Simulation summary

Crystal & Symmetry & Case & Method & Remark & E$_{surf}$ [J m⁻²] \\
\hline
W2Te3Se & P3m1 & (10-13) surface & r²SCAN+rVV10 & may be polar & 0.8 \\
PbCoMnF6 & R3 & (01-15) surface & r2SCAN & - & 0.5 \\
silicon pyrophosphate & P6$_{3}$/m & (21-30) face & r²SCAN+rVV10 & perhaps lowered by a distortion & 1.3 \\
LaSmGaAlO6 & Pc & (010) surface & r2SCAN & - & 1.4 \\
KAg3GaTa3O12 & R-3 & (10-11) surface & r2SCAN & - & 1.0 \\
AlB$_{2}$P$_{3}$ & Cc & (3 3 -1) face & r2SCAN & - & 1.3 \\
TlInTeO$_{6}$ & P-42$_{1}$m & (1 0 1) face & r²SCAN+rVV10 & - & 1.3 \\
VMo$_{2}$Si$_{6}$ & C222 & (2 0 1) face & r2SCAN & - & 2.1 \\
La$_{5}$Sn$_{3}$Se & P6$_{3}$/mcm & (10-12) face & LDA & - & 1.0 \\
ZrOsIrAl & F-43m & (1 1 1) face & r2SCAN & may be polar & 2.9 \\
sodium pyrosulfate & P-1 & (1 0 0) face & r2SCAN & - & 0.2 \\
In$_{2}$Al$_{2}$C & R-3m & (01-12) face & r2SCAN & - & 0.6 \\
CuBe3AlO5 & R3m & (11-23) surface & r2SCAN & may be polar & 1.9 \\
Sc4Zr2Cu8Be12Zn3 & C2/m & (101) surface & r2SCAN & - & 2.0 \\
La$_{3}$CBi & Cmmm & (1 1 0) face & r2SCAN & - & 0.6 \\
BaLaCuTiO$_{6}$ & P4/mmm & (1 1 0) face & r2SCAN & - & 1.4 \\